DFT results

With r2SCAN+rVV10, we obtain for the (10-14) surface of ilmenite-type NaNbO3 [R-3] a surface energy γ of 0.74 J/m2.
With r2SCAN+rVV10, we obtain for NaCl-type ScS a net magnetization of 0.00 Bohr magnetons per atom.